First-principles data

optB88-vdW//rev-vdW-DF2 predicts that the reaction BC* → B* + C* on Rh(211) (remark: not checked against measurements) has a reaction energy at infinite separation of the adsorbed species of -0.66 eV.
rev-vdW-DF2 gives the loss of one O atom from adsorbed CH₃C(N)NC(CH₂)O to the Cu(111) surface, leaving CH₃C(N)NCCH₂* and O* (remark: not checked against measurements) a reaction energy at infinite separation of the adsorbed species of 1.02 eV.